DFT results

## hexagonal lanthanum trichloride
r2SCAN results
cell volume per atom: 27 Å³ per atom

## orthorhombic SbSeI (antimony selenide iodide) (Pnma, no. 62)
r2SCAN results
mass density: 5.35 g/cc
formation energy ΔE_cp relative to the most competing phases: -32 meV atom⁻¹
cohesion energy: 2.47 eV per atom
experimental value: density = 5.88 g/cm³ (298 K, X-ray)